Simulation summary

The Nᵢ defect in IGZO in P2/m (Ga and Zn ordered in rows, charge 0, C1 but nearly Cs symmetry, local vibrational mode: the 2nd highest of 2, an asymmetric Ga-N-In stretch) was studied in PBEsol at r²SCAN's lattice (remark: its lab check passed, but had no case like this), where its harm. freq. equals 734 cm⁻¹.